Simulation summary

With SevenNet-0 (machine-learned potential), we obtain for a Ni_Ge center in trigonal tantalum digermanide (P3_212) (1 out of 18) a substitution energy of 0.0 eV.
Calculations on Rh substituting for Sr in cubic perovskite SrFeO3 (Pm-3m) (1 in 7) with r2SCAN yield a substitution energy of 7.3 eV.
With LDA, we obtain for a Bi_Se center (4-fold site) in trigonal chromium titanium selenide (Cr4TiSe8) (P-3m1) (1 out of 16) (remark: doubtful: it includes the strain energy of another functional's geometry) a substitution energy of 1.3 eV.
With r2SCAN, we obtain for a Pd_Co center (11-fold site) in rhombohedral cobalt zinc germanide (Co3Zn2Ge2) (R-3m) (1 out of 12) a substitution energy of -0.6 eV.
Calculations on a Sr_In center in inverse perovskite Sc3InN (1 out of 8) with SG4 yield a substitution energy of 6.0 eV.
With PBEsol, we obtain for a Zn_Al center in tetragonal Pt2CuAl intermetallic (P4/mmm) (1 out of 8) a substitution energy of 1.2 eV.
With WC, we obtain for a Nb_In center (site 1 of 2) in super-Cmcm indium antimonide (1 out of 12) (remark: doubtful: it includes the strain energy of another functional's geometry) a substitution energy of 1.4 eV.
With PET-OMat-S (machine-learned potential), we obtain for a Si_Fe center in bcc iron (1 out of 32) a substitution energy of -1.2 eV.
Calculations on a S_Se center in trigonal hafnium platinum selenide (Hf6PtSe2) (P31m) (1 out of 12) with GAM (remark: doubtful: it includes the strain energy of another functional's geometry) yield a substitution energy of -0.1 eV.
Calculations on a Si_Bi center in cubic BaBi3 intermetallic (Pm-3m) (1 out of 24) with rev-vdW-DF2 (remark: doubtful: it includes the strain energy of another functional's geometry) yield a substitution energy of 1.4 eV.
With PET-OMat-S (machine-learned potential), we obtain for a Cr_Pd center in CdI2-type palladium ditelluride (1 out of 9) a substitution energy of 0.6 eV.
Calculations on a Sb_Si center in monoclinic KEuSiS4 (P2_1/m) (1 out of 4) with PET-OMat-S (machine-learned potential) yield a substitution energy of 1.8 eV.